Computed values

DFT (PBEsol) predicts that substitutional O on the C site (next to 6 Ta) in Ta₃Hf₂C₅ [#139] (dopant: O, 20%) has a density of states within about 0.4 eV of the Fermi level of 0.400 states/eV per atom.

DFT (PBEsol) predicts that SrPtSb [#187] (+0.75% biaxial strain in the (0001) plane, indexed on the ordered cell) has a density of states within about 0.4 eV of the Fermi level of 0.482 states/eV per atom.

DFT (r2SCAN) predicts that substitutional P on the C site (site 1 of 2) in HfTa₂C₃ [#12] (1 out of 15) has a density of states within about 0.4 eV of the Fermi level of 0.268 states/eV per atom.

DFT (r2SCAN) gives Pd2SeO [Fmmm] (remark: doubtful) a density of states within about 0.4 eV of the Fermi level of 0.319 states/eV per atom.

DFT (r2SCAN) predicts that B2 MgAg has a density of states within about 0.4 eV of the Fermi level of 0.264 states/eV per atom.

DFT (PBEsol) gives substitutional C on the N site (next to 1 Hf, 1 Ti and 4 Zr) in HfZr₂Ti₂N₅ [#8] (1 out of 15) a density of states within about 0.4 eV of the Fermi level of 0.367 states/eV per atom.

optB88-vdW predicts that substitutional P on the S site (next to 3 W) in NbWS₄ [#187] (dopant: P, 25%) has a density of states within about 0.4 eV of the Fermi level of 0.161 states/eV per atom.

DFT (PBEsol) predicts that W substituting for Nb in TaNb2C3 [P-3m1] (1 in 8) has a density of states within about 0.4 eV of the Fermi level of 0.338 states/eV per atom.